Calculated properties

1. CF2/Si0.5Ge0.5(100) adsorption system, clean p(2×2) substrate with buckled dimers, not dissociated, surface concentration 0.82E14 cm-2: RPBE-D3//r²SCAN+rVV10 (remark: the same calculation in r2SCAN+rVV10 missed its lab check; one random arrangement of the alloy) ΔE_ads (negative means binding) -1.64 eV